Simulation summary

* MgKP [P4/nmm], neutral point defect Pᵢ, 24-atom cell: DFT-PBEsol (remark: doubtful) net spin magnetic moment per cell 0.110 μB, maximum local spin moment 0.013 μB
* h-gallium(II) telluride, sheet, 2 layers: DFT (LDA) conduction band minimum below the vacuum level 4.23 eV